Computed values

Compound	Symmetry	System	Functional	Remark	Result
N2H4* → 2 NH2* on (CH3)3CN-precovered Mo(321) (3.0 (CH3)3CN/nm²)	-	1.67 nm² surface supercell	optB88-vdW//rev-vdW-DF2	the same calculation in rev-vdW-DF2 missed its lab check on clean surfaces' barriers; the layer has a lower arrangement that the search missed; the layer rearranges into a higher form than its reference, and a lower one may exist; the search may have missed a lower arrangement of the layer; any barrier to entering the layer is left out	energy of the transition state relative to the gas-phase reactant -1.47 eV
amorphous Ga-Zn oxide (Ga:Zn = 1:5)	-	Zn atom (bonded to 5 O; 3.24 Å from the defect) at interstitial H (charge -1; as a hydroxyl; nearest metals Zn at 2.4 Å, Zn at 2.6 Å, Zn at 2.7 Å, Zn at 2.7 Å and Zn at 2.7 Å)	LAK on r2SCAN geometries	such values missed their lab check; a learned potential made the glass; metals trap two of the electrons, and in HSE06 such forms are almost never as stable as charge +1; includes a lasting rearrangement of the glass	quadrupole coupling C_Q of ⁶⁷Zn -21.9 MHz
alpha-aluminum(III) oxide	-	Mo_Al, total magnetic moment 0 μB for q = +3 and 1 μB for q = +2	HSE06	-	transition level above valence band (+3/+2) 1.44 eV; transition level below conduction band (+3/+2) 6.68 eV
non-crystalline TiO2	-	reaction Ti-O + H2S → Ti-SH + H-O of one molecule with one Ti-O bond, single typical site: bond length 2.17 Å, Ti under attack with 6 O neighbors, departing O with 3 Ti neighbors and angles to the bond of 102° and 112°	r2SCAN+rVV10	barely checked against measurements; a learned potential made the glass; other bonds change too; probably about 0.2 eV too low, to judge by coupled cluster on molecules; the search is unsure in glasses with a metal; next to no barrier is left with zero-point energy; the attacked bond doesn't fully break	activation barrier (from the molecule's lowest state beside the bond) 0.11 eV
α-cristobalite SiO2(101) with 4.9 single silanols per nm²	-	reaction O-Ti(C5H5)(NMe2)2* + NH3 → O-Ti(C5H5)(NH2)(NMe2)* + HNMe2 (co-reactant's ligand exchange; following O-H* + TiCp(NMe2)3 → O-Ti(C5H5)(NMe2)2* + HNMe2; the grafted Ti is bonded to one O of the surface), 1.63 nm² cell	r2SCAN+rVV10	not checked against measurements	adsorption energy before reaction (negative if bound) -0.76 eV; reaction energy (from the separated reactants to the separated products) 0.23 eV; reaction energy (from the separated reactants to the separated products, at the best site found) -0.06 eV; reaction energy (from the separated reactants to the adsorbed products, before desorption) -0.12 eV; desorption energy of the gaseous product 0.35 eV
reaction Rh(EtCp)(cod)* → Rh(EtCp)* + cod* on Rh(111) precovered with 7.6 O per nm²	-	1.57 nm² cell, cod: 1,5-cyclooctadiene	r2SCAN+rVV10//rev-vdW-DF2	the same calculation in rev-vdW-DF2 missed its lab check on clean surfaces' barriers; includes a transfer of charge that depends on the cell, and is probably overstated; the layer has a lower arrangement that the search missed; the search may have missed a lower arrangement of the layer; the path may rise further; only an estimate, as no saddle converged; the slab's lower magnetic state isn't used	activation barrier from the adsorbed reactant 1.34 eV
shorted metal-ferroelectric-metal structure of Pca2_1 Hf0.5Zr0.5O2(001) with Re(0001) as top and bottom electrodes	-	8 cation layers, ordered alloy, hcp Re strained to match the film, abrupt interfaces, single domain, polarization referenced to cubic fluorite	LDA on r2SCAN+rVV10 geometries	not checked against measurements; the electrode is strained by up to 5.5%	out-of-plane electric field in the film (negative if it opposes the polarization) 4.7 MV/cm
4H-SiC	P63mc	Ga on Si's site next to a vacancy of C, in its lowest form at each charge	DD-r2SCAN	not checked against measurements	relaxation volume (charge -1, Fermi level at the valence band top) 1.6 Å³; relaxation volume (charge -1, Fermi level at the conduction band bottom) 1.1 Å³; slope of the formation energy with tensile biaxial strain in the (001) plane (charge -1, Fermi level at the valence band top) 22 meV/%; slope of the formation energy with tensile strain under uniaxial stress along [100] (charge -1, Fermi level at the valence band top, minimum over orientations) -61 meV/%; slope of the formation energy with tensile strain under uniaxial stress along [100] (charge -1, Fermi level at the valence band top, maximum over orientations) 83 meV/%
orthorhombic perovskite lead(II) zirconate	Pbam	Co_Zr, under the most favourable growth conditions for the dopant, Δμ_Co = -1.77 eV and Δμ_Zr = -9.04 eV relative to the elemental phases	r2SCAN with HSE06 band edges	not checked against measurements	formation energy with Fermi level at valence band top (charge +6) -1.16 eV; formation energy with Fermi level at valence band top (charge +5) -0.60 eV; formation energy with Fermi level at valence band top (charge +4) 0.09 eV; formation energy with Fermi level at valence band top (charge +3) 0.54 eV; formation energy with Fermi level at valence band top (charge +1) 1.24 eV; formation energy with Fermi level at valence band top (charge 0) 1.86 eV
cleavage of N2O* into NO* and N* on the (0001) face of ruthenium predosed with 3.1 Me-amd per square nanometre	-	1.59 nm² cell, Me-amd: N,N'-dimethylacetamidinate	RPBE//rev-vdW-DF2	the top lies below the separated reactants or products	energy of the transition state relative to the gas-phase reactant 0.40 eV
molybdenum monocarbide	P-6m2	Ag impurity, element-rich limits at μi = μi(pure element) or where a vacancy formation energy reaches zero, other compounds neglected	RPBE on r2SCAN geometries	not checked against measurements	equilibrium activation energy of diffusion as an interstitial, from its most stable site (Mo-rich) 7.96 eV; equilibrium activation energy of diffusion as an interstitial, from its most stable site (C-rich) 8.33 eV
pristine β-Ga2O3(010)	-	gain peak (mostly the antisymmetric C-H stretch of CH3 bonded to Si) in the infrared difference spectrum (after less before, reacting groups only, field normal to the surface, 20 cm-1 line width) of the step SiMe3(NMe2) → SiMe3* + NMe2*, 1.4 nm² supercell	r2SCAN+rVV10	not checked against measurements; the product may have lower forms	infrared intensity gained (per cell, as that of one line of the same height) 19 km/mol